Simulation summary

* monoclinic (NH<sub>4</sub>)<sub>2</sub>NbOF<sub>5</sub> [C2/c, monoclinic]: r²SCAN+rVV10 electron effective mass 23.00 m_e
* Cs3Pm2TbSe6 [C2/m]: r²SCAN+rVV10 hole mass (along a) 0.57 m_e, hole mass (along b) 0.58 m_e, hole mass (normal to the ab plane) 3.7 m_e
* monoclinic DyWO<sub>4</sub>Cl [C2/m, monoclinic]: r2SCAN (remark: 4f levels left out) gap slope with pressure 4.1 meV/GPa, calculated gap slope with log volume -0.33 eV, calculated least direct gap slope with log volume -1.08 eV, hydrostatic bulk modulus 79.0 GPa
* monoclinic Mn<sub>2</sub>TaS<sub>6</sub> [C2/m, monoclinic]: r²SCAN+rVV10 magnetic moment 0.00 μB/atom
* tetragonal Sr<sub>2</sub>MgPd<sub>4</sub>As<sub>3</sub> [P-4m2, tetragonal]: r2SCAN permittivity at 633 nm (ε1) -4.4, permittivity at 633 nm (ε2) 11
* rhombohedral CdMnIn<sub>2</sub>Cl<sub>6</sub> [R-3, rhombohedral]: r²SCAN+U+rVV10 volume 25.7 Å³/atom
* trigonal Ba<sub>6</sub>PtCu [P-31c, trigonal]: r2SCAN formation energy -0.27 eV/atom
* monoclinic Mn<sub>3</sub>Cr<sub>3</sub>Sb<sub>2</sub>O<sub>16</sub> [Cm, monoclinic]: r²SCAN+U energy above hull 88 meV/atom, density 5.13 g/cm³, formation energy with spin-orbit coupling -1.855 eV/atom
* rhombohedral Ag<sub>4</sub>SnP<sub>10</sub> [R3m, rhombohedral]: r2SCAN permittivity at 633 nm (ε1) 14, permittivity at 633 nm (ε2) 6.5
* hexagonal RaEuSi<sub>4</sub>N<sub>7</sub> [P6<sub>3</sub>mc, hexagonal]: r2SCAN electrons per atom (filled shells, Eu 5d) 1.4, band centre from the valence band top (filled shells, Eu 5d) -3.23 eV, electrons per atom (filled shells, Eu 4f) 6.2, band centre from the valence band top (filled shells, Eu 4f) -1.10 eV, electrons per atom (filled shells, Si 3p) 1.2, band centre from the valence band top (filled shells, Si 3p) -4.85 eV
* Zr2TiNi4As4 [Pm]: r2SCAN elastic constant (C46) -3.5 GPa
* orthorhombic WCo<sub>2</sub>Ir [Cmcm, orthorhombic]: r2SCAN (remark: metallic, and in good metals electrons carry most of the heat) bulk over shear modulus 1.96, longitudinal sound speed 5.41 km/s, transverse sound speed 2.98 km/s, mean sound speed 3.32 km/s, Debye temperature 425 K, minimum lattice thermal conductivity 1.2 W/(m K)
* tetragonal Ag<sub>6</sub>InAl [P4/mmm, tetragonal]: r2SCAN electrons per atom (filled shells, Ag 4d) 9.8, band centre from the Fermi level (filled shells, Ag 4d) -5.20 eV, electrons per atom (filled shells, In 5s) 1.4, band centre from the Fermi level (filled shells, In 5s) -6.02 eV, electrons per atom (filled shells, In 5p) 2.6, band centre from the Fermi level (filled shells, In 5p) -3.39 eV
* monoclinic Rb<sub>3</sub>CmBr<sub>6</sub> [P2<sub>1</sub>/c, monoclinic]: r²SCAN+rVV10 formation energy -2.03 eV/atom
* anti-PbCl2-type dicesium selenide: r²SCAN+rVV10 electrons per atom (filled shells, Cs 5p) 5.9, band centre from the valence band top (filled shells, Cs 5p) -8.55 eV, electrons per atom (filled shells, Se 4p) 5.4, band centre from the valence band top (filled shells, Se 4p) -0.38 eV
* triclinic Li<sub>2</sub>(NH<sub>3</sub>)<sub>8</sub>Te<sub>2</sub> [P-1, triclinic]: r²SCAN+rVV10 mean Bader basin volume (Li) 3.2 Å³, mean Bader basin volume (N) 19.2 Å³, mean Bader basin volume (H) 4.2 Å³, mean Bader basin volume (Te) 47.7 Å³
* monoclinic C<sub>14</sub>H<sub>15</sub>NO [Pc, monoclinic]: r²SCAN+rVV10 formation energy -0.13 eV/atom
* tetragonal Sc<sub>4</sub>TiCo<sub>5</sub> [P4/mmm, tetragonal]: r2SCAN shear modulus 70.8 GPa, Young's modulus 175 GPa, Poisson ratio 0.24, density 5.78 g/cm³, hydrostatic bulk modulus 111 GPa, universal anisotropy index 0.03
* rhombohedral Mn<sub>2</sub>AuC [R-3m, rhombohedral]: r2SCAN absorption of a small sphere in water (400 to 700 nm) 17 μm²/μm³, absorption of a small sphere in water (700 to 1350 nm) 5.0 μm²/μm³
* cubic YCu<sub>3</sub>Ti<sub>4</sub>O<sub>12</sub> [Im-3, cubic]: r²SCAN+U site moments (Cu) 0.49 μB, site moments (O) 0.05 μB
* tetragonal Sc<sub>2</sub>CoGa<sub>8</sub> [P4/mmm, tetragonal]: r2SCAN electrons per atom (filled shells, Sc 3d) 2.1, band centre from the Fermi level (filled shells, Sc 3d) -2.41 eV, electrons per atom (filled shells, Co 3d) 8.0, band centre from the Fermi level (filled shells, Co 3d) -1.92 eV, electrons per atom (filled shells, Ga 4s) 1.1, band centre from the Fermi level (filled shells, Ga 4s) -6.72 eV
* tetragonal BaBiTe<sub>2</sub>F [P4/nmm, tetragonal]: r²SCAN+rVV10 electrons per atom (filled shells, Te 5s) 1.8, band centre from the valence band top (filled shells, Te 5s) -10.06 eV, electrons per atom (filled shells, Te 5p) 4.6, band centre from the valence band top (filled shells, Te 5p) -1.44 eV, electrons per atom (filled shells, F 2p) 5.7, band centre from the valence band top (filled shells, F 2p) -4.73 eV
* orthorhombic Rh<sub>6</sub>ZnGa<sub>5</sub> [Cmmm, orthorhombic]: r2SCAN elastic constant (C44) 95.9 GPa, elastic constant (C55) 96.5 GPa, elastic constant (C66) 88.2 GPa
* Cu2Zn(PO4)(OH)3·2H2O [P21/c]: r2SCAN electron mass (along b) 5.8 m_e, electron mass (at 2° from a) 13 m_e
* hexagonal CaCuSn [P-6m2, hexagonal]: r2SCAN states at the Fermi level 0.26 per eV per atom
* orthorhombic Eu<sub>3</sub>IrO<sub>7</sub> [Cmcm, orthorhombic]: r2SCAN mean Bader charge (Eu) 2.05 e, mean Bader charge (Ir) 2.09 e, mean Bader charge (O) -1.17 e
* orthorhombic FeCo<sub>4</sub>Zn [Cmmm, orthorhombic]: r2SCAN interband ε2 (3 eV) 16, interband ε2 (5 eV) 4.6
* YWO4Cl [C2/m]: r2SCAN electrons per atom (filled shells, Cl 3p) 5.5, band centre from the valence band top (filled shells, Cl 3p) -1.02 eV
* monoclinic C<sub>6</sub>H<sub>12</sub>CuN<sub>4</sub>OS<sub>2</sub> [Cc, monoclinic]: r²SCAN+rVV10 energy above hull 201 meV/atom, cohesive energy 4.26 eV/atom, density 1.70 g/cm³
* Ruddlesden–Popper K<sub>3</sub>Cd<sub>2</sub>F<sub>7</sub>: r2SCAN formation energy -2.72 eV/atom
* monoclinic Ca<sub>2</sub>BiFeO<sub>6</sub> [C2/m, monoclinic]: r²SCAN+U electron mass (at 4° from the normal to the bc plane) 0.66 m_e, electron mass (along b) 0.77 m_e, electron mass (at 4° from c) 0.83 m_e
* monoclinic Cs<sub>2</sub>KTl<sub>3</sub>Br<sub>6</sub> [C2/m, monoclinic]: r²SCAN+rVV10 quadrupole coupling size (K) 2.08 MHz, highest NQR line (K) 1.12 MHz